First-principles data

- non-crystalline In–Ga–Zn oxide with [In]:[Ga]:[Zn] = 1:2:1, O atom (bonded to 1 In, 1 Ga and 2 Zn; to 1 In, 1 Ga and 1 Zn without the defect; 3.98 Å from the defect) at interstitial H (charge +1; as a hydroxyl; nearest metals Ga at 2.5 Å, Ga at 2.5 Å, Zn at 2.9 Å, In at 3.0 Å and In at 3.9 Å): HSE06 on r²SCAN geometries (remark: such values missed their lab check; a learned potential made the glass) ¹⁷O NMR quadrupolar coupling parameter C_Q -2.22 MHz
- amorphous In-Ga oxide (In:Ga = 3:1), O atom (bonded to 2 In and 1 Ga; 3.97 Å from the defect) at interstitial H (charge -1; as H on metal; nearest metals In at 1.9 Å, In at 1.9 Å, In at 2.4 Å, In at 3.1 Å and In at 3.2 Å): LAK on r²SCAN geometries (remark: such values missed their lab check; a learned potential made the glass; usually not the lowest form at this charge) ¹⁷O NMR quadrupolar coupling parameter C_Q -3.05 MHz
- a-GaZnO (Ga:Zn = 1:1), O atom (bonded to 1 Ga and 3 Zn; to 1 Ga and 2 Zn without the defect; 3.88 Å from the defect) at an O vacancy holding one H (charge -1; as H on metal; the missing O was bonded to 2 Ga and 1 Zn; nearest metals Ga at 1.7 Å, Ga at 2.0 Å, Zn at 2.2 Å, Ga at 3.6 Å and Ga at 3.6 Å): LAK on r²SCAN geometries (remark: such values missed their lab check; a learned potential made the glass; metals trap two of the electrons) ¹⁷O NMR quadrupolar coupling parameter C_Q 2.52 MHz
- a-InZnO (In:Zn = 5:1), O atom (bonded to 2 In and 2 Zn; 2.96 Å from the defect) at interstitial H (charge -1; as a hydroxyl; nearest metals Zn at 2.3 Å, Zn at 2.6 Å, In at 2.7 Å, In at 2.7 Å and In at 3.0 Å): LAK on r²SCAN geometries (remark: such values missed their lab check; a learned potential made the glass; it may ionize in a larger cell; metals trap two of the electrons, and in HSE06 such forms are almost never as stable as charge +1; includes a lasting rearrangement of the glass) ¹⁷O NMR quadrupolar coupling parameter C_Q -1.24 MHz
- non-crystalline In–Ga–Zn oxide with [In]:[Ga]:[Zn] = 3:2:1, O atom (bonded to 1 In, 1 Ga and 1 Zn; 3.02 Å from the defect) at an O vacancy holding one H (charge -1; as H on metal; the missing O was bonded to 2 In, 1 Ga and 1 Zn; nearest metals Ga at 1.6 Å, In at 2.1 Å, In at 2.2 Å, Zn at 2.9 Å and Zn at 3.0 Å): r2SCAN (remark: such values missed their lab check; a learned potential made the glass; it may ionize in a larger cell; metals trap two of the electrons, and in HSE06 such forms are almost never as stable as charge +1) ¹⁷O NMR quadrupolar coupling parameter C_Q 4.28 MHz, asymmetry parameter η of the electric field gradient tensor 0.56
- a-GaZnO (Ga:Zn = 1:2), O atom (bonded to 2 Ga and 1 Zn; 2.75 Å from the defect) at an O vacancy holding one H (charge +1; as H on metal; the missing O was bonded to 1 Ga and 2 Zn; nearest metals Ga at 1.7 Å, Zn at 2.0 Å, Zn at 2.1 Å, Ga at 3.0 Å and Zn at 3.4 Å): HSE06 on r²SCAN geometries (remark: such values missed their lab check; a learned potential made the glass) ¹⁷O NMR quadrupolar coupling parameter C_Q 4.97 MHz
- a-InGaO (In:Ga = 2:1), O atom (bonded to 3 In and 1 Ga; 3.87 Å from the defect) at interstitial H (charge +1; as a hydroxyl; nearest metals In at 2.5 Å, In at 2.5 Å, In at 2.8 Å, In at 3.0 Å and In at 3.1 Å): LAK on r²SCAN geometries (remark: such values missed their lab check; a learned potential made the glass) ¹⁷O NMR quadrupolar coupling parameter C_Q 1.46 MHz
- non-crystalline In–Ga–Zn oxide with [In]:[Ga]:[Zn] = 2:3:1, O atom (bonded to 3 In and 1 Zn; 3.58 Å from the defect) at an O vacancy (charge +2; the missing O was bonded to 4 In; nearest metals In at 2.0 Å, In at 2.3 Å, In at 2.3 Å, In at 2.4 Å and Ga at 3.8 Å): LAK on r²SCAN geometries (remark: such values missed their lab check; a learned potential made the glass; includes a lasting rearrangement of the glass) ¹⁷O NMR quadrupolar coupling parameter C_Q 1.36 MHz
- amorphous In-Zn oxide (In:Zn = 1:2), O atom (bonded to 3 In and 1 Zn; 2.95 Å from the defect) at an O vacancy (charge 0; the missing O was bonded to 2 In and 2 Zn; nearest metals In at 1.8 Å, Zn at 1.8 Å, Zn at 2.5 Å, In at 2.7 Å and Zn at 3.1 Å): HSE06 on r²SCAN geometries (remark: such values missed their lab check; a learned potential made the glass) ¹⁷O NMR quadrupolar coupling parameter C_Q -1.80 MHz
- non-crystalline In–Ga–Zn oxide with [In]:[Ga]:[Zn] = 1:3:2, O atom (bonded to 1 In, 1 Ga and 1 Zn at 1.83 to 2.20 Å), melt-quench model no. 8, without defects: HSE06 on r²SCAN geometries (remark: such values missed their lab check; a learned potential made the glass) ¹⁷O NMR quadrupolar coupling parameter C_Q 5.00 MHz
- a-InZnO (In:Zn = 2:1), O atom (bonded to 2 In and 1 Zn; 3.26 Å from the defect) at an O vacancy with one H 2.5 Å away (charge -1; as H on metal; the missing O was bonded to 4 In; the metals nearest to the vacant site are In at 1.6 Å, In at 1.9 Å, In at 2.4 Å, In at 2.6 Å and Zn at 3.6 Å): r2SCAN (remark: such values missed their lab check; a learned potential made the glass; it may ionize in a larger cell; metals trap two of the electrons, and in HSE06 such forms are almost never as stable as charge +1) ¹⁷O NMR quadrupolar coupling parameter C_Q 4.64 MHz, asymmetry parameter η of the electric field gradient tensor 0.51
- non-crystalline In–Ga–Zn oxide with [In]:[Ga]:[Zn] = 5:1:3, O atom (bonded to 2 In and 2 Zn; 3.65 Å from the defect) at an O vacancy with one H 3.8 Å away (charge -1; as H on metal; the missing O was bonded to 1 Ga and 2 Zn; the metals nearest to the vacant site are In at 1.6 Å, In at 1.8 Å, Zn at 1.9 Å, Zn at 3.5 Å and In at 3.6 Å): HSE06 on r²SCAN geometries (remark: such values missed their lab check; a learned potential made the glass; it may ionize in a larger cell; metals trap two of the electrons, and in HSE06 such forms are almost never as stable as charge +1) ¹⁷O NMR quadrupolar coupling parameter C_Q 0.92 MHz
- amorphous In-Ga oxide (In:Ga = 1:5), O atom (bonded to 3 Ga; 2.66 Å from the defect) at an O vacancy holding one H (charge -1; as H on metal; the missing O was bonded to 1 In and 2 Ga; nearest metals Ga at 1.6 Å, Ga at 2.0 Å, In at 2.2 Å, Ga at 3.3 Å and Ga at 3.3 Å): r2SCAN (remark: such values missed their lab check; a learned potential made the glass; metals trap two of the electrons, and in HSE06 such forms are almost never as stable as charge +1) ¹⁷O NMR quadrupolar coupling parameter C_Q 4.68 MHz, asymmetry parameter η of the electric field gradient tensor 0.68
- a-InZnO (In:Zn = 1:1), O atom (bonded to 2 In and 2 Zn at 1.93 to 2.27 Å), melt-quench model no. 7, without defects: r2SCAN (remark: such values missed their lab check; a learned potential made the glass) ¹⁷O NMR quadrupolar coupling parameter C_Q 2.60 MHz, asymmetry parameter η of the electric field gradient tensor 0.76
- amorphous InGaZnO4 of low density (5.53 g/cm³), O atom (bonded to 2 In and 1 Zn; 3.91 Å from the defect) at interstitial H (charge +1; as a hydroxyl; nearest metals In at 2.5 Å, In at 2.6 Å, Ga at 2.9 Å, In at 3.2 Å and In at 3.5 Å): r2SCAN (remark: such values missed their lab check; a learned potential made the glass; the sign means little, as η is near 1) ¹⁷O NMR quadrupolar coupling parameter C_Q 2.89 MHz, asymmetry parameter η of the electric field gradient tensor 0.91
- amorphous Ga-Zn oxide (Ga:Zn = 2:1), O atom (bonded to 2 Ga and 1 Zn; 2.87 Å from the defect) at interstitial H (charge -1; as H on metal; nearest metals Zn at 1.6 Å, Ga at 1.9 Å, Ga at 2.9 Å, Ga at 2.9 Å and Ga at 3.0 Å): LAK on r²SCAN geometries (remark: such values missed their lab check; a learned potential made the glass; usually not the lowest form at this charge) ¹⁷O NMR quadrupolar coupling parameter C_Q 4.53 MHz
- amorphous Ga-Zn oxide (Ga:Zn = 5:1), O atom (bonded to 3 Ga; 3.68 Å from the defect) at an O vacancy with one H 2.9 Å away (charge -1; as H on metal; the missing O was bonded to 3 Ga; the metals nearest to the vacant site are Ga at 1.6 Å, Ga at 1.6 Å, Ga at 2.1 Å, Ga at 3.4 Å and Ga at 3.4 Å): LAK on r²SCAN geometries (remark: such values missed their lab check; a learned potential made the glass; metals trap two of the electrons) ¹⁷O NMR quadrupolar coupling parameter C_Q 5.43 MHz
- a-InGaO (In:Ga = 1:2), O atom (bonded to 2 In and 2 Ga at 1.89 to 2.34 Å), melt-quench model no. 8, without defects: HSE06 on r²SCAN geometries (remark: such values missed their lab check; a learned potential made the glass) ¹⁷O NMR quadrupolar coupling parameter C_Q -3.04 MHz
- amorphous In-Ga-Zn oxide (In:Ga:Zn = 3:1:1), O atom (bonded to 3 In and 1 Zn; 2.93 Å from the defect) at an O vacancy holding two H (charge 0; as two H on metals; the missing O was bonded to 2 In and 1 Ga; nearest metals In at 1.8 Å, Ga at 2.0 Å, In at 2.9 Å, Zn at 3.1 Å and In at 3.3 Å): HSE06 on r²SCAN geometries (remark: such values missed their lab check; a learned potential made the glass; includes a lasting rearrangement of the glass) ¹⁷O NMR quadrupolar coupling parameter C_Q -3.82 MHz
- non-crystalline In–Ga–Zn oxide with [In]:[Ga]:[Zn] = 2:1:1, O atom (bonded to 1 In, 1 Ga and 2 Zn; to 1 In, 1 Ga and 1 Zn without the defect; 2.65 Å from the defect) at an O vacancy with one H 2.2 Å away (charge -1; as H on metal; the missing O was bonded to 1 In and 2 Ga; the metals nearest to the vacant site are Ga at 1.0 Å, Ga at 1.8 Å, In at 2.7 Å, In at 3.0 Å and Zn at 3.4 Å): r2SCAN (remark: such values missed their lab check; a learned potential made the glass; metals trap two of the electrons, and in HSE06 such forms are almost never as stable as charge +1) ¹⁷O NMR quadrupolar coupling parameter C_Q 2.66 MHz, asymmetry parameter η of the electric field gradient tensor 0.33
- non-crystalline In–Ga–Zn oxide with [In]:[Ga]:[Zn] = 2:1:3, O atom (bonded to 1 In and 3 Zn; 3.41 Å from the defect) at an O vacancy holding one H (charge +1; as H on metal; the missing O was bonded to 2 In and 2 Zn; nearest metals Zn at 2.0 Å, In at 2.1 Å, In at 2.4 Å, Zn at 2.5 Å and Zn at 3.5 Å): r2SCAN (remark: such values missed their lab check; a learned potential made the glass) ¹⁷O NMR quadrupolar coupling parameter C_Q 1.70 MHz, asymmetry parameter η of the electric field gradient tensor 0.51
- non-crystalline In–Ga–Zn oxide with [In]:[Ga]:[Zn] = 5:1:6, O atom (neighbours Ga at 2.00 Å (which has 5 O), Zn at 2.01 Å (4 O), In at 2.06 Å (4 O), Zn at 2.06 Å (4 O); 1.72 Å from the defect) at an O vacancy (charge +2; the missing O was bonded to 2 In and 2 Zn; nearest metals Zn at 2.2 Å, In at 2.2 Å, Zn at 2.6 Å, In at 2.6 Å and Ga at 3.3 Å): r2SCAN (remark: such values missed their lab check; a learned potential made the glass; the sign means little, as η is near 1) ¹⁷O NMR quadrupolar coupling parameter C_Q 2.20 MHz, asymmetry parameter η of the electric field gradient tensor 0.92
- amorphous In-Zn oxide (In:Zn = 1:3), O atom (bonded to 1 In and 3 Zn; 2.49 Å from the defect) at an O vacancy with one H 3.0 Å away (charge -1; as H on metal; the missing O was bonded to 1 In and 3 Zn; the metals nearest to the vacant site are Zn at 1.4 Å, Zn at 1.5 Å, In at 2.1 Å, Zn at 2.5 Å and Zn at 3.2 Å): LAK on r²SCAN geometries (remark: such values missed their lab check; a learned potential made the glass; it may ionize in a larger cell; metals trap two of the electrons, and in HSE06 such forms are almost never as stable as charge +1; the sign means little, as η is near 1) ¹⁷O NMR quadrupolar coupling parameter C_Q 1.17 MHz
- glassy Ga2O3, O atom (bonded to 3 Ga at 1.84 to 2.00 Å) (the lower in coupling of 2 such), melt-quench model no. 8, without defects: HSE06 on r²SCAN geometries (remark: such values missed their lab check; a learned potential made the glass; the sign means little, as η is near 1) ¹⁷O NMR quadrupolar coupling parameter C_Q 5.44 MHz